Within DFT-PBE, a rhombohedral Si2GeSn(11-20) slab [R3m, #160] (4.1 Å layer with hydrogen surface passivation) is found to have an ionization potential of 5.0 eV.